DFT results

We ran DD-PBE0 on HSE06 geometries on Ta on Ti's site in rutile TiO2 (P42/mnm) (charge 0, spin 1/2, about C2v symmetry, nucleus: Ti with 6 O at 1.93 to 2.00 Å, 3.56 Å from the atom with the most spin, mean of 2 alike) (remark: not checked against measurements; the defect's images may have set the spin's place) and found that its quadrupole coupling constant eQV_zz/h for titanium-47 is -13.7 MHz.